Simulation summary

- Pd5SnSe2 (I4/mmm), +3% equibiaxial strain in (001), other strain components zero: rVV10 lowest Γ-point phonon frequency excluding acoustic modes (imaginary reported as negative) 58.62 1/cm